When LaKSe2 (R-3m) is calculated with DFT (r2SCAN), the lowest optical phonon at the zone centre (negative if imaginary) is 92.96 cm⁻¹.